{"compound": "reaction RuCp2(g) + 15/4 Al(CH3)3(g) → RuAl(s) + 11/4 AlCp(g) + 15/2 CH4(g)", "method": "RPBE//rev-vdW-DF2", "remark": "this method missed its lab check, putting depositions too far uphill", "E_elec(products) − E_elec(reactants) [eV]": -2.27, "Gibbs free energy change at 200 °C for gaseous reactants and products each at 1 bar [eV]": -4.56, "Gibbs free energy change at 300 °C for gaseous reactants and products each at 1 bar [eV]": -5.04, "Gibbs free energy change at 400 °C for gaseous reactants and products each at 1 bar [eV]": -5.49}
{"compound": "SiH4 adsorbed on silicon-terminated Mo3Si(110) after deposition of 8.9 at./nm² of silicon", "system": "1.35 nm² cell", "method": "RPBE//rev-vdW-DF2", "remark": "the same calculation in rev-vdW-DF2 missed its lab check on clean surfaces; it binds differently on the clean surface", "ΔΔE_ads vs. clean surface (positive = weaker binding) [eV]": 0.96}